Simulation summary

r²SCAN gives MoRe$_{2}$S$_{4}$ [P$\bar{1}$, triclinic] an enthalpy of formation of -0.8 eV atom⁻¹.

r²SCAN predicts that L12 NbCo$_{3}$ has a crystallographic density D$_{x}$ of 9.43 g/cm³, a formation energy with respect to competing phases of 61 meV per atom, an E$_{coh}$ per atom of 5.16 eV atom⁻¹ and a density of states at the Fermi level of 0.67 per eV per atom.